According to optB88-vdW//rev-vdW-DF2, the reaction Ru(dmpd)* → Ru(CH3C(CH2)CC(CH2)CH3)* + H* on Ru(10-11) (dmpd: 2,4-dimethylpentadienyl) (remark: this method puts whole depositions too far uphill) has a reaction energy (each species adsorbed separately) of -0.03 eV.

According to rev-vdW-DF2//r2SCAN+rVV10, the reaction HfI4 → HfI3* + I* on bare Mo(110) (1.12 nm² cell) (remark: not checked against measurements; the path is probably at a poor site) has a reaction energy (from the separated reactants to the adsorbed products, with the surface annealed) of -4.87 eV.